Computed values

Within DFT (r2SCAN), Na5CuAs2 in No. 166 is found to have an enthalpy of formation of -0.49 eV/atom. Mn7Sn in No. 139 was studied in DFT (PBEsol) (remark: not the ground state; doubtful), where its bulk modulus B_0 equals 170 GPa. Within DFT (PBEsol), MoAg2Co in No. 63 is found to have an enthalpy of formation of 0.53 eV/atom. Within DFT (r2SCAN), RuRh2In3 in No. 139 (I4/mmm order with 56% unlike pairs) (remark: doubtful: the average over energy may be far from the value at the Fermi level itself, and can even change the other way) is found to have a near-Fermi-level density of states (DOS, window half-width ≈ 0.4 eV) of 0.305 states/eV per atom. HgS in No. 194 was studied in RPA@r²SCAN, where its enthalpy of formation equals -0.03 eV/atom. As measured, HgS (phase not stated) has a formation enthalpy of -58.2 kJ/mol (298 K). Within PET-OMAD-S (machine-learned potential), Mo5Pd in No. 123 is found to have an enthalpy of formation of 0.12 eV/atom. Hf3PAs in No. 63 was studied in hybrid DFT (HSE06), where its calculated electronic band gap equals 0.00 eV. RuCuAl3 in No. 107 (+6.75% shear strain between [110] and [001]) was studied in DFT (r2SCAN), where its near-Fermi-level density of states (DOS, window half-width ≈ 0.2 eV) equals 0.237 states/eV per atom, its strain-induced change in total energy equals 22.21 meV per atom and its shearing stress equals 7.894 GPa. Ca2Al3Ga5 in C222 was studied in hybrid DFT (HSE06) (remark: doubtful: it includes the strain energy of another functional's geometry), where its enthalpy of formation equals -0.37 eV/atom. Within MACE-MPA-0 (machine-learned potential), MoNbC2 in No. 187 (at 5 GPa) (remark: doubtful: it relaxed to a cell whose proportions differ from the given one's by over 8%) is found to have a V/N of 10.6 Å3/atom. Within DFT (r2SCAN), UCu2Si2 in No. 139 (remark: doubtful: it includes the strain energy of another functional's geometry) is found to have an enthalpy of formation of -0.42 eV/atom. Ta2Nb2CN3 in No. 8 (-3% uniaxial strain along [100]) was studied in HSEsol, where its near-Fermi-level density of states (DOS, window half-width ≈ 0.2 eV) equals 0.250 states/eV per atom.